First-principles data

trigonal Pt-Au-Pb compound Pt3AuPb4 [P-3m1] / r2SCAN / shear modulus: 26 GPa / Young's modulus: 72 GPa
rhombohedral Re-Pt compound RePt3 [R-3m] / r2SCAN / shear modulus: 81 GPa / Young's modulus: 222 GPa
Ti3Fe3AlSb3 [Imm2] / r2SCAN / shear modulus: 67 GPa / Young's modulus: 175 GPa
rhombohedral RbBe2(BO3)F2 [R32] / r2SCAN / shear modulus: 39 GPa / Young's modulus: 96 GPa
Li7Hf14N18 [P-3] / r2SCAN / shear modulus: 104 GPa / Young's modulus: 257 GPa
cubic cerium nickel antimonide Ce4NiSb4 [P-43m] / r2SCAN / shear modulus: 34 GPa / Young's modulus: 86 GPa
Ta5Nb3C4 [Pm] / r2SCAN / shear modulus: 149 GPa / Young's modulus: 376 GPa
MgMoN2 [R3m] / r2SCAN / shear modulus: 191 GPa / Young's modulus: 461 GPa
tetragonal NaSr14B5N15 [P4/m] / r2SCAN / shear modulus: 18 GPa / Young's modulus: 50 GPa
L10 MnIr / r2SCAN / shear modulus: 151 GPa / Young's modulus: 370 GPa
HfV11O18 [P1] / r2SCAN / shear modulus: 95 GPa / Young's modulus: 249 GPa
monoclinic strontium manganese oxide SrMnO4 [P21/c] / r2SCAN / shear modulus: 28 GPa / Young's modulus: 72 GPa
monoclinic nickel copper germanide NiCu47Ge6 [Pm] / PBEsol / shear modulus: 48 GPa / Young's modulus: 131 GPa
YBi3O6 [I-42m] / r2SCAN+U / shear modulus: 34 GPa / Young's modulus: 86 GPa
orthorhombic zinc beryllium telluride ZnBeTe2 [Pna21] / r2SCAN+rVV10 / shear modulus: 33 GPa / Young's modulus: 82 GPa
K2Au3Si4O8 [P-1] / r2SCAN / shear modulus: 32 GPa / Young's modulus: 80 GPa
orthorhombic Zn(OH)F [Pnma] / r2SCAN+rVV10 / shear modulus: 35 GPa / Young's modulus: 92 GPa
Mg5Pt11Ge2 [P4/mmm] / r2SCAN / shear modulus: 69 GPa / Young's modulus: 183 GPa
monoclinic Hf3Zr2TiC4N2 [P21/m] / PBEsol / shear modulus: 188 GPa / Young's modulus: 452 GPa
Y3AuO6 [C2/m] / r2SCAN / shear modulus: 60 GPa / Young's modulus: 159 GPa
cubic Li3IrPd4Cd4In4 [Fm-3m] / r2SCAN+rVV10 / shear modulus: 37 GPa / Young's modulus: 99 GPa
monoclinic Li-Cu-Cd compound Li3CuCd6 [P21/m] / r2SCAN+rVV10 / shear modulus: 17 GPa / Young's modulus: 47 GPa
cubic cadmium aluminum oxide Cd4Al6O13 [I-43m] / r2SCAN / shear modulus: 36 GPa / Young's modulus: 98 GPa
TlCu18In9Ga8O36 [P-3m1] / r2SCAN / shear modulus: 45 GPa / Young's modulus: 122 GPa